DFT results

## 4H-SiC(000-1) surface with every top C atom bearing one H, once 6.1 HF/nm² have been adsorbed, 0.98 nm² surface cell
r2SCAN+rVV10 results
remark: a rebuilt layer, which a real surface needn't reach; from a provisional projection; on the hexagonally stacked one of this polytype's two terraces
mean H-C ICOHP (added H bonded to 1 C): -9.11 eV
mean H-C bond order ICOBI (added H bonded to 1 C): 0.91

## Sb$_2$Te$_3$ (space group R-3m), tetradymite structure, uniaxial tension along [10-10], other stresses relaxed
r2SCAN+rVV10 results
remark: past the first instability in r2SCAN+rVV10
shortest Sb-Te distance (among the unstrained crystal's neighbours, at the highest stress): 2.94 Å
longest Sb-Te distance (among the unstrained crystal's neighbours, at the highest stress): 3.48 Å

## transition state 3 of HF$_2$⁻/NH$_4$⁺ attack on the Hf-O bond of the HfO$_2$ model cluster Hf(OH)$_3$-OHf(OH)$_3$ in water, 3 further explicit waters, etchant at 1 mol/L, its parts already together, a path on which the metal first binds the new group; at this point: Hf-O breaks
ωB97M-V/SMD//B3LYP-D4 results
Hf-O Wiberg bond order (bond to the leaving group): 0.11
intrinsic atomic orbital charge on the central Hf: 1.78 e
intrinsic atomic orbital charge on the leaving O: -0.85 e

## amorphous phase of Ti$_{60}$Al$_{15}$O$_{25}$, melt-and-quench structure, atoms held fixed
PBEsol + Kubo-Greenwood results
remark: the same calculation in r2SCAN missed its lab check on glasses; a learned potential made the glass
residual resistivity: 223 μΩ cm

## monoclinic (P21/c) HfO2 with La on 6.25% of the cation sites and compensating vacancies on 1.56% of the O sites, with the dopants filling adjacent cation planes in turn, normal to the polar phase's b axis, stress-free, Hf30La2O63 cell
DFT (PBEsol) results
remark: not checked against measurements
mean optical permittivity: 4.95

## Ru(0001) covered by a quarter monolayer of hcp-hollow O in a (2×2) structure, band of the symmetric Ru-N stretch of N bonded to two C and two Ru (mixed with the motion of the slab's own bonds; skeletal bend at N bonded to two C and two Ru; one mode per cell) at the reacting site after the step Ti(NMe2)4 → Ti(NMe2)3* + NMe2*, cell area 1.0 nm²
rev-vdW-DF2 results
remark: the product may have lower forms
mean length of the stretching bonds: 2.125 Å

## heavily As-doped diamond (Fd-3m, doping concentration 1.4 × 10²¹ cm⁻³, 0.781% of C lattice sites), neutral dopants arranged periodically, fixed undoped r2SCAN cell, without spin-orbit interaction
TASK on r2SCAN geometries results
remark: not checked against measurements
Fermi level above the conduction band edge (undoped host with as many electrons in rigid bands): 0.281 eV
density of states at the Fermi level (undoped host with as many electrons in rigid bands): 7.6e+21 per eV per cm³

## amorphous In-Ga-Zn oxide (In:Ga:Zn = 1:3:6), O atom (neighbours Ga at 1.84 Å (which has 3 O), Zn at 1.94 Å (4 O), In at 2.08 Å (5 O); 2.92 Å from the defect) at an O vacancy holding one H (charge 0; as H on metal; the missing O was bonded to 2 Ga and 1 Zn; nearest metals Ga at 1.7 Å, Zn at 2.0 Å, Ga at 2.3 Å, Zn at 3.2 Å and Ga at 3.3 Å)
LAK on r2SCAN geometries results
remark: a learned potential made the glass; this form is never the stable one in HSE06
net s spin on the atom (in its PAW sphere): 0.004 electrons
net p spin on the atom (in its PAW sphere): 0.088 electrons

## clean Ag(111) surface, band of the rock of CH3 bonded to N (the highest in wavenumber of 3 such; one mode per cell) at the reacting site after the step SiMe3(NMe2) → SiMe3* + NMe2*, cell area 1.2 nm²
r2SCAN+rVV10 results
remark: not checked against measurements; the product may have lower forms
infrared intensity (per cell, field normal to the surface): 1.0 km/mol

## AlN, Cl on the N site ($\mathrm{Cl_{N}}$), net magnetization 0 μB (q = +2), 1 μB (q = +1)
r2SCAN meta-GGA results
remark: from an extrapolated curve; such values missed their lab check
relaxation energy (charge +1, from the geometry of charge +2): 1.09 eV
Huang Rhys factor (charge +1, from the geometry of charge +2): 18

## GaAs, complex formed by Mg on the Ga site and Si on the Ga site ($\mathrm{Mg_{Ga}}$–$\mathrm{Si_{Ga}}$), charge 0, Cs symmetry, local vibrational mode: the 3rd highest of 6
r2SCAN meta-GGA results
harmonic wavenumber: 365 cm-1
harmonic wavenumber (64-site cell, one k-point): 371 cm-1
harmonic wavenumber (³⁰Si in place of ²⁸Si at the defect's Si): 355 cm-1

## wurtzite GaN (space group P63mc), Fe on Ga's site next to Sn on Ga's site, charge +1, spin 5/2, about Cs symmetry, nucleus: Sn with 4 N at 2.03 to 2.04 Å, part of the defect, 3.24 Å from the atom with the most spin
HSE06 hybrid DFT results
remark: the isotropic part lacks core polarization
principal ¹¹⁹Sn hyperfine value (smallest in size): -16.5 MHz
principal ¹¹⁹Sn hyperfine value (middle in size): -18.3 MHz
principal ¹¹⁹Sn hyperfine value (largest in size): -23.9 MHz